## Pb₃CdSSe₃ (R3m), -1% (0001) biaxial strain
HSE results
theoretical bandgap: 0.87 eV

## KLiTa₂O₆ (R32)
HSE06@PBE results
theoretical bandgap: 4.36 eV